compound, symmetry, system, method, remark, E_surf [J m-2]
Au2Ag6Sb(010) slab, Immm, 13.0 Å thin film, WC, doubtful: it includes the strain energy of another functional's geometry, 1.20